Crystal	Case	Functional	Remark	Initial-state Zn 1s core-level binding energy shift relative to the Zn average in the defect-free film [eV]	Initial-state Zn 1s core-level shift (CLS) from the same atom's binding energy in the pristine structure [eV]
glassy InGaZnO4	Zn atom (bonded to 5 O; 3.04 Å from the defect) at interstitial H (charge -1; as H on metal; nearest metals Ga at 1.6 Å, Zn at 1.7 Å, In at 2.9 Å, Zn at 3.0 Å and Zn at 3.5 Å)	r2SCAN meta-GGA	not checked against measurements; a learned potential made the glass; usually not the lowest form at this charge; includes a lasting rearrangement of the glass; without the cell's charged background, about 0.2 eV higher per unit of positive charge; with the core hole its sign may differ	-0.36	-0.44
amorphous In-Ga-Zn oxide (In:Ga:Zn = 1:1:4)	Zn atom (bonded to 4 O; 3.86 Å from the defect) at an O vacancy (charge 0; the missing O was bonded to 1 Ga and 3 Zn; nearest metals Zn at 1.5 Å, Ga at 1.6 Å, Zn at 2.2 Å, Zn at 2.6 Å and Zn at 2.8 Å)	r2SCAN meta-GGA	not checked against measurements; a learned potential made the glass; includes a lasting rearrangement of the glass; with the core hole its sign may differ	0.12	-0.03